{"compound": "Si–Si bond scission by OH⁻ in water for the silicon model cluster SiH2(OH)–Si(SiH3)3", "system": "3 further explicit waters, etchant at 1 mol/L, associative path", "method": "r2SCAN-D4/SMD//B3LYP-D4", "remark": "this method missed its lab check", "Gibbs energy of the reactant complex relative to the separated reactants (25 °C) [kJ/mol]": -23.9, "Gibbs energy of the first transition state relative to the separated reactants (Si-O forms, 25 °C) [kJ/mol]": 33.3, "Gibbs energy of the first intermediate relative to the separated reactants (adduct, 25 °C) [kJ/mol]": -0.6, "Gibbs energy of the second intermediate relative to the separated reactants (with the bond broken and a new group on the center, 25 °C) [kJ/mol]": -44.6, "Gibbs energy of the third transition state relative to the separated reactants (H transfer, 25 °C) [kJ/mol]": -35.4, "Gibbs energy of the product complex relative to the separated reactants (25 °C) [kJ/mol]": -88.9}
{"compound": "F_i in a melt-quenched a-InGaZnO4 model, dT/dt = -270 K/ps during the quench", "system": "at a site where it rests at charge -1 as a fluoride ion, with F bonded to In at 2.17 Å, In at 2.17 Å, Zn at 2.27 Å, Fermi level at the conduction band minimum, against ½F2", "method": "HISS", "remark": "a learned potential made the glass; not checked against measurements; one site in one model", "formation energy (charge -1) [eV]": -3.91}